First-principles data

| compound | symmetry | functional | result |
|---|---|---|---|
| intermetallic Rh4PdPt8 | C2/m, No. 12 | r²SCAN + spin-orbit coupling | Pd orbital moment for magnetization along [4 0 −1] 0.012 Bohr magnetons; m_L(Pd) with the spin axis along [0.52 0 1] -0.003 Bohr magnetons |
| FeO6SrTe | P-31c, No. 163 | r²SCAN + spin-orbit coupling | m_L(Fe) with the spin axis along [0 1 −0.37] 0.001 Bohr magnetons; m_L(Fe) with the spin axis along [0 1 0.61] 0.015 Bohr magnetons |
| intermetallic Fe5Rh4Pd | P4/mmm, No. 123 | r²SCAN + spin-orbit coupling | orbital moment per Pd atom (M ∥ a) 0.034 Bohr magnetons |
| LiBa3Ru2O9 (lithium barium ruthenium oxide) | Cmcm, No. 63 | r²SCAN + spin-orbit coupling | orbital moment per Ru atom (M ∥ a) -0.045 Bohr magnetons; orbital contribution to the Ru magnetic moment with spins oriented along the c axis -0.019 Bohr magnetons |
| intermetallic NiIr3 | I4/mmm, No. 139 | r²SCAN + spin-orbit coupling | orbital contribution to the Ni magnetic moment with spins oriented along the c axis -0.005 Bohr magnetons; orbital moment per Ni atom (M ∥ a) -0.011 Bohr magnetons |
| CoPd12Cu3 | P4/mmm | r²SCAN + spin-orbit coupling | orbital moment per Co atom (M ∥ a) 0.082 Bohr magnetons |
| CrO6SbSn | P-31c, No. 163 | r²SCAN + spin-orbit coupling | m_L(Cr) with the spin axis along [−0.04 0 1] -0.025 Bohr magnetons; m_L(Cr) with the spin axis along [1 0 0.01] -0.024 Bohr magnetons |
| Cu2MnSSnTe3 | Cm, No. 8 | r²SCAN + spin-orbit coupling | m_L(Mn) with the spin axis along [0.48 −0.14 1] 0.022 Bohr magnetons; m_L(Mn) with the spin axis along [0.39 1 0.30] 0.020 Bohr magnetons |
| intermetallic CaCoZn3 | Cmcm, No. 63 | r²SCAN + spin-orbit coupling | μ_orb of Co (spins ∥ b) 0.075 Bohr magnetons |
| BrCl2Mn | C2/m, No. 12 | r²SCAN + spin-orbit coupling | m_L(Mn) with the spin axis along [−0.94 0 1] 0.008 Bohr magnetons; m_L(Mn) with the spin axis along [0.94 0 1] 0.013 Bohr magnetons |
| intermetallic V3MnFe2 | Cmmm, No. 65 | r²SCAN + spin-orbit coupling | orbital contribution to the Mn magnetic moment with spins oriented along the c axis 0.012 Bohr magnetons; μ_orb of Mn (spins ∥ b) 0.012 Bohr magnetons |
| Fe5Ni2Ir | I4/mmm | r²SCAN + spin-orbit coupling | orbital contribution to the Ir magnetic moment with spins oriented along the c axis 0.090 Bohr magnetons; orbital moment per Ir atom (M ∥ a) 0.096 Bohr magnetons |